According to the study of doping limits (r2SCAN+rVV10, against HSE06's band edges), monoclinic Sb₂AsSe₂ [C2/m, No. 12] has a p-type pinning level E_pin − E_VBM of -0.27 eV. At the r2SCAN level, orthorhombic Pt₂AgAu₃(001) [Cmcm, No. 63] (slab: large) shows a ΔE_O* (r2SCAN) of 1.40 eV, an OH adsorption energy (r2SCAN) of 0.52 eV and a r²SCAN adsorption energy difference ΔE_O − ΔE_OH of 0.88 eV.